{"formula": "Ta2C", "sg": "#164", "case": "Pd_i migration", "xc": "r²SCAN", "remark": "not checked against measurements", "migration barrier (within the (001) plane) [eV]": 3.38, "upper bound on the migration barrier (in all three dimensions) [eV]": 3.96, "solution energy at the highest saddle (against bulk Pd) [eV]": 9.26}
{"formula": "Ti3SiC2", "sg": "P63/mmc", "case": "Be migration by the vacancy mechanism, on Si's site, paired with a vacancy of Si", "xc": "r²SCAN", "remark": "not checked against measurements; activation energies built on it missed their lab check", "migration barrier (within the (001) plane) [eV]": 0.78, "top of the highest hop in which the guest moves (above the lowest guest-vacancy pair) [eV]": 0.78}
{"formula": "Nb4N3", "sg": "#139", "case": "Fe_i migration", "xc": "r²SCAN", "remark": "not checked against measurements", "migration barrier (in all three dimensions) [eV]": 2.89, "solution energy at the highest saddle (against bulk Fe) [eV]": 6.52}
{"formula": "Nb2N", "sg": "#162", "case": "Na diffusion by exchange with a vacancy, substitutional on the Nb site, paired with V_Nb", "xc": "optB86b-vdW on r2SCAN geometries", "remark": "not checked against measurements; activation energies built on it missed their lab check", "migration barrier (within the (001) plane) [eV]": 3.58, "upper bound on the migration barrier (in all three dimensions) [eV]": 3.84, "top of the highest hop in which the guest moves (above the lowest guest-vacancy pair) [eV]": 1.43}